Calculations on NbFeCaSrO₆ (F4̄3m, no. 216) with WC yield a magnetization M of 0.10 μB/atom.
With PBEsol, we obtain for Mg2SnSiO6 (R3) a unit-cell parameter a of 5.043 Å, a unit cell dimension c of 13.62 Å, a ρ_calc of 4.838 g/cm³, a ⟨dNN⟩ of 1.882 Å, a minimum distance from Sn to its nearest neighbors of 2.023 Å and a longest center-to-vertex distance in the Sn coordination polyhedron of 2.123 Å.
With PBEsol, we obtain for GaInN₂ (P3m1, no. 156) (-0.5% uniaxial deformation along [112̄0]) (remark: without LO-TO splitting) a maximum zone-center phonon frequency (no LO-TO splitting) of 647 cm⁻¹.
With PBEsol, we obtain for a nanosheet of Mo₂S₃Se a computed minimum direct energy gap of 1.728 eV.
Calculations on PdCo (Cmmm, no. 65) (+1% uniaxial deformation along [001]) with EAM (force field) yield an elastic strain energy of 0.356 meV per atom and an applied uniaxial stress (σ > 0 for tension) of 0.881 GPa.
With CHGNet 0.3.0 (machine-learned potential), we obtain for BaK₂Si₄ (Ima2, no. 46) (remark: doubtful: it relaxed to a cell whose proportions differ from the given one's by over 8%) a volume per atom of 30.4 Å3/atom.
Calculations on Ti₃ZrSi₄ (Pm, no. 6) (+1.5% isotropic strain within the (001) plane) with PBEsol yield a unit-cell parameter a of 5.132 Å, a lattice constant b of 3.716 Å, a unit cell dimension c of 6.513 Å, a ρ_calc of 4.642 g/cm³, a ⟨dNN⟩ of 2.518 Å and a minimum distance from Si to its nearest neighbors of 2.424 Å.
With PBE, we obtain for Zr₂HfO₆ (C2, no. 5) (remark: doubtful) an orientationally averaged effective hole mass (harmonic average) of 2.165 m_0.